Calculated properties

- MgPd2Al intermetallic (Fm-3m, cubic): GGA-PBEsol formation enthalpy -0.82 eV atom⁻¹